r2SCAN meta-GGA gives C3Si5Sn2 [Cm] a formation energy of 0.3 eV/atom.
PET-MAD-S 1.6 (machine-learned potential) predicts that Au8BiIn3Pd4 [I4/mmm] has a formation energy of -0.2 eV/atom.
PBE+D3(BJ) gives Ag2AsK4P [Amm2] (remark: doubtful: it includes the strain energy of another functional's geometry) a formation energy of -0.4 eV/atom.
PBE+D3(BJ) gives GaInPSb [R3m] (remark: doubtful: it includes the strain energy of another functional's geometry) a formation energy of 0.0 eV/atom.
GGA-PBE predicts that N3NbTa2 [Ima2] (remark: doubtful: it includes the strain energy of another functional's geometry) has a formation energy of -1.3 eV/atom.
r2SCAN meta-GGA gives ordered Hf0.875Zr0.125C [P4/mmm] (remark: doubtful: it includes the strain energy of another functional's geometry) a formation energy of -1.1 eV/atom.
PBE+D3(BJ) predicts that W2MoS5Se [Cm] has a formation energy of -0.9 eV/atom.
DFT-LDA gives Co2Ru [P-3m1] (remark: not the ground state; doubtful: it includes the strain energy of another functional's geometry) a formation energy of 0.2 eV/atom.
GGA-PBEsol predicts that Na3Ba3BiP2 [P-6] has a formation energy of -0.8 eV/atom.
r2SCAN meta-GGA gives sphalerite-type cadmium selenide a formation energy of -0.8 eV/atom. In experiments on CdSe (α, P63mc), the formation enthalpy is -136.6 kJ/mol, or -0.7079 eV/atom (298.15 K, emf).
r2SCAN+rVV10 predicts that yttrium monochloride [R-3m] (remark: doubtful: it includes the strain energy of another functional's geometry) has a formation energy of -1.8 eV/atom.
r2SCAN meta-GGA gives GeMgO4Zn [Imma] (remark: doubtful: it includes the strain energy of another functional's geometry) a formation energy of -2.1 eV/atom.
r2SCAN meta-GGA predicts that CdIrLa [P-62m] has a formation energy of -0.6 eV/atom.
GGA-PBE predicts that As5PPbSn2Zn3 [I212121] has a formation energy of -0.1 eV/atom.
PBE+D3(BJ) predicts that AlGaIn2S3Se [Pm] (remark: doubtful: it includes the strain energy of another functional's geometry) has a formation energy of -0.7 eV/atom.
DFT-LDA gives LaOH [P4/nmm] (remark: doubtful: it includes the strain energy of another functional's geometry) a formation energy of -2.4 eV/atom.
SevenNet-l3i5 (machine-learned potential) gives Cd3HgS3Te [Cm] a formation energy of -0.5 eV/atom.
PET-OMAD-S (machine-learned potential) predicts that AlAs3Ga4P2 [Cm] has a formation energy of -0.4 eV/atom.
DFT-LDA predicts that C5Hf8 [R-3m] has a formation energy of -0.8 eV/atom.
MACE-MPA-0 (machine-learned potential) predicts that YLuO3 [C2/m] has a formation energy of -3.7 eV/atom.
GGA-PBEsol predicts that ordered MgTe0.25S0.75 [Pm-3m] has a formation energy of -1.2 eV/atom.
SCAN predicts that ordered In0.5Ga0.5S [R3m] (remark: doubtful: it includes the strain energy of another functional's geometry) has a formation energy of -0.7 eV/atom.
GGA-PBEsol predicts that C3Si8Sn [Cm] has a formation energy of 0.1 eV/atom.
r2SCAN meta-GGA gives Co2W [Fd-3m] (remark: doubtful) a formation energy of 0.1 eV/atom.